Simulation summary

When CaThIr (Cmcm) is calculated with r²SCAN+rVV10, the theoretical density is 8.65 g/cc, the decomposition energy ΔEd (compound minus competing phases) is 28 meV per atom, the cohesive energy is 6.06 eV/atom and the DOS at the Fermi level is 0.77 per eV per atom. When Re51Sn (P-6) is calculated with PBEsol, the theoretical density is 20.97 g/cc and the DOS at the Fermi level is 0.78 per eV per atom. When TbTh2Al6 (P6/mmm) is calculated with r2SCAN, the theoretical density is 6.45 g/cc, the decomposition energy ΔEd (compound minus competing phases) is 21 meV per atom and the DOS at the Fermi level is 0.19 per eV per atom. Experimentally, HgTe (F-43m) has a density of 8.079 g/cm³ (single crystal, 290 K) and a cohesive energy of 71.7 kcal/mol. We ran PBE on zinc-blende HgTe and found that its theoretical density is 7.41 g/cc, its decomposition energy ΔEd (compound minus competing phases) is -175 meV per atom, its cohesive energy is 1.47 eV/atom and its DOS at the Fermi level is 0.01 per eV per atom. We ran r2SCAN on Re10Ga11Si9 (P4) and found that its theoretical density is 11.67 g/cc, its decomposition energy ΔEd (compound minus competing phases) is 38 meV per atom, its cohesive energy is 5.22 eV/atom and its DOS at the Fermi level is 0.15 per eV per atom. We ran r2SCAN on Th2RuPtSb4 (P-4m2) and found that its theoretical density is 10.57 g/cc, its decomposition energy ΔEd (compound minus competing phases) is 179 meV per atom, its cohesive energy is 4.99 eV/atom and its DOS at the Fermi level is 0.66 per eV per atom. We ran r²SCAN+D4 on YGeBr2Cl3 (P2_1/m) and found that its theoretical density is 3.44 g/cc and its decomposition energy ΔEd (compound minus competing phases) is 56 meV per atom. In the lab, CsN3 (I4/mcm) shows a density of 3.5 g/cm³ (approximate). We ran r²SCAN+rVV10 on CsN3 (Pnma) and found that its theoretical density is 3.15 g/cc, its decomposition energy ΔEd (compound minus competing phases) is 31 meV per atom and its cohesive energy is 4.01 eV/atom.